{"formula": "SiO2(101) (α-cristobalite, OSiMe3: 2.4 nm⁻², OH: 2.4 nm⁻²)", "case": "surface O atom (bonded to H and Si, and to Al of the adsorbate; 3.3 Å below the adsorbate-free surface's top heavy atom) beside intact adsorbed AlMe2(OiPr), coverage = 0.61/nm2", "xc": "r²SCAN+rVV10", "remark": "one of several forms of this termination", "d(O–H) [Å]": 0.97, "d(O–Si) [Å]": 1.67, "distance from surface O to the bonded Al atom of the adsorbate [Å]": 2.01}
{"formula": "monoclinic HfO2(-111) hydroxylated to 2.3 bridged and 2.3 terminal OH groups/nm²", "case": "O atom (bonded to H and C, and to Hf of the surface; donating an H bond to O) of intact adsorbed CF3COOH, coverage = 0.76/nm2", "xc": "r²SCAN+rVV10", "remark": "at best metastable, as a reacted form is lower; a bond of the surface opens", "d(O–H) [Å]": 1.01, "d(O–C) [Å]": 1.45, "oxygen–hafnium bond distance to the surface [Å]": 2.34, "donated H-bond length (H···O) [Å]": 1.64, "z coordinate relative to the highest non-hydrogen atom of the slab without adsorbate [Å]": 0.4}
{"formula": "hydroxyl-covered (0001) face of alpha-Al2O3 bearing 15.3 bridged OH groups per square nanometre", "case": "surface O atom (bonded to H and 2 Al, and to Si of the adsorbate; donating 2 H bonds to O; 0.1 Å above the adsorbate-free surface's top heavy atom) beside intact adsorbed SiH2, coverage = 0.73/nm2", "xc": "r²SCAN+rVV10", "d(O–H) [Å]": 0.99, "O-Al bond length (min) [Å]": 1.90, "d_max(O–Al) [Å]": 2.15, "distance from surface O to the bonded Si atom of the adsorbate [Å]": 1.87, "d_min(H···O) as H-bond donor [Å]": 1.91}
{"formula": "hydroxyl-terminated wurtzite ZnO(0001) with bridging OH at a surface density of 5.6 nm⁻²", "case": "surface O atom (bonded to H and 2 Zn; accepting an H bond from O; 0.2 Å above the adsorbate-free surface's top heavy atom) beside the adsorbed product of the step O-H* + GaMe3 → O-GaMe2* + CH4, coverage = 0.92/nm2", "xc": "r²SCAN+rVV10", "remark": "the slab has an unscreened polarization field; the product may have lower forms", "d(O–H) [Å]": 0.96, "O-Zn bond length (min) [Å]": 2.06, "d_max(O–Zn) [Å]": 2.07, "H-bond distance as acceptor, measured to the H on the donor O [Å]": 2.19}
{"formula": "InGaZnO4 (amorphous, 6.9 surface OH per nm²)", "case": "surface O atom (bonded to H and Ga, and to Al of the adsorbate; donating an H bond to O; 0.1 Å above the adsorbate-free surface's top heavy atom) beside intact adsorbed AlMe3, coverage = 0.86/nm2", "xc": "r²SCAN+rVV10", "remark": "one small patch, and a learned potential made the glass; the surface is metastable, as it has a lower form; at best metastable, as a reacted form is lower", "d(O–H) [Å]": 0.99, "d(O–Ga) [Å]": 1.83, "distance from surface O to the bonded Al atom of the adsorbate [Å]": 1.89, "donated H-bond length (H···O) [Å]": 1.77}
{"formula": "bare Si(100), with buckled dimers (p(2×2))", "case": "O atom (in OH; bonded to H, and to Si of the surface; one of 2 alike) of reacted H2O2 (split into 2 × OH (on Si)), coverage 0.85 per nm²", "xc": "r²SCAN+rVV10", "remark": "other products may be lower", "d(O–H) [Å]": 0.96, "oxygen–silicon bond distance to the surface [Å]": 1.65, "z coordinate relative to the highest non-hydrogen atom of the slab without adsorbate [Å]": 1.3}
{"formula": "Ta2O5 (amorphous, 4.7 surface OH per nm²)", "case": "surface O atom (bonded to H and Ta; 0.3 Å below the surface's top heavy atom)", "xc": "r²SCAN+rVV10", "remark": "one small patch, and a learned potential made the glass; the surface is metastable, as it has a lower form", "d(O–H) [Å]": 0.96, "d(O–Ta) [Å]": 1.89}
{"formula": "ZrO2(-111) (monoclinic, clean surface)", "case": "O atom (bonded to H and C, and to Zr of the surface; donating an H bond to O) of intact adsorbed MeOH, coverage = 0.75/nm2", "xc": "r²SCAN+rVV10", "d(O–H) [Å]": 1.04, "d(O–C) [Å]": 1.43, "oxygen–zirconium bond distance to the surface [Å]": 2.26, "donated H-bond length (H···O) [Å]": 1.50, "z coordinate relative to the highest non-hydrogen atom of the slab without adsorbate [Å]": 0.7}
{"formula": "hydroxylated MgO(111), with 13.1 bridging OH per nm²", "case": "surface O atom (bonded to H and 3 Mg, and to Hf of the adsorbate; 0.2 Å above the adsorbate-free surface's top heavy atom; one of 2 alike) beside the adsorbed product of the step O-H* + HfCl4 → O-HfCl3* + HCl, coverage 1.09 per nm²", "xc": "r²SCAN+rVV10", "remark": "the product may have lower forms", "d(O–H) [Å]": 0.97, "O-Mg bond length (min) [Å]": 2.12, "d_max(O–Mg) [Å]": 2.26, "distance from surface O to the bonded Hf atom of the adsorbate [Å]": 2.25}
{"formula": "bare Cu(111)", "case": "O atom (bonded to H and C) of intact adsorbed acetic acid, coverage 1.14 per nm²", "xc": "r²SCAN+rVV10", "d(O–H) [Å]": 0.99, "d(O–C) [Å]": 1.32, "z coordinate relative to the highest non-hydrogen atom of the slab without adsorbate [Å]": 3.0}
{"formula": "AlN(10-10) with coadsorbed OH and H, one on each first-layer Al and N atom, respectively", "case": "surface O atom (bonded to H and Al; accepting an H bond from N; level with the surface's top heavy atom; one of 6 alike)", "xc": "r²SCAN+rVV10", "remark": "the surface is metastable, as it has a lower form", "d(O–H) [Å]": 0.96, "d(O–Al) [Å]": 1.74, "H-bond distance as acceptor, measured to the H on the donor N [Å]": 2.23}